Simulation summary

Compound & Symmetry & Functional & Result \\
\hline
HgTl2ClF & I-4m2 & PBE0-1/3 & calculated VBM–CBM gap 3.5 eV \\
LiMgZrAu & F-43m & r²SCAN & volume 18 Å^3/atom \\